{"formula": "CCl₆Sc₄", "sg": "No. 55", "xc": "r²SCAN", "interband ε2 (3 eV)": 2.4, "interband ε2 (5 eV)": 2.8}
{"formula": "AuNd₂P₃", "sg": "No. 62", "xc": "r²SCAN", "interband ε2 (0.5 eV)": 12, "interband ε2 (0.75 eV)": 14, "interband ε2 (1 eV)": 14, "interband ε2 (1.25 eV)": 13, "interband ε2 (1.5 eV)": 15, "interband ε2 (2 eV)": 15}